Simulation summary

compound & space group & case & expt. & method & remark & result \\
\hline
barium lanthanum zirconium oxide BaLa2ZrO6 & P21/c, #14 & - & - & PBEsol & - & bulk modulus 93 GPa \\
Ga6PAs5 & Cm, #8 & (010) slab, 6.1 Å thin film & - & PBE & - & mean distance to the nearest neighbour 2.442 Å; distance between the film's outermost nuclei 4.518 Å; shortest distance between two atoms 2.409 Å \\
1T-PtSe2 & P-3m1 & sheet, 3 layers & - & optB88-vdW & - & electron affinity 4.9 eV \\
SiO2 & Cc, #9 & (010) slab, 8.8 Å thin film & SiO2 (amorphous): mean surface energy 0.26 J/m² (296 K, total surface energy, anhydrous, heat of solution) & LDA & doubtful: it includes the strain energy of another functional's geometry & surface energy 1.9 J/m² \\
calcium cadmium arsenide CaCd2As2 & P-3m1, #164 & neutral point defect v(Ca), pure-element reservoirs, 30-atom supercell & - & LDA & doubtful: it includes the strain energy of another functional's geometry & defect formation energy 4.5 eV \\
ordered Cd0.25Hg0.25Zn0.5S & P3m1, #156 & neutral point defect v(S) (next to 3 Hg and 1 Zn), +2.4% biaxial (0001) strain, 32-atom supercell, elemental reference states & - & AM05 & doubtful: it includes the strain energy of another functional's geometry & defect formation energy 1.7 eV \\
Hf2CoAuSn2 intermetallic & R3m, #160 & (11-20) slab, 4.4 Å thin film & - & LDA & doubtful: it includes the strain energy of another functional's geometry & surface energy 2.0 J/m² \\
hafnium tin sulfide HfSnS4 & P2/m, #10 & - & - & rSCAN & - & calculated band gap 0.2 eV \\
orthorhombic MgSiN2 & Pna21 & neutral Si interstitial, 32-atom cell, from the pure elements & - & AM05 & doubtful: it includes the strain energy of another functional's geometry & defect formation energy 7.9 eV \\
WGeSi & Cm & - & - & PBEsol & - & volume 14 Å³ per atom \\
H4CdZnO4 & P2/m & sheet, 2 layers & - & MACE-MPA-0+D3(BJ) (machine-learned potential) & - & cleavage energy 0.4 J/m² \\
Li2GeO3 & Cmc21, #36 & (100) slab, 4.8 Å thin film & - & HSE06@PBE & - & ionization potential 7.4 eV \\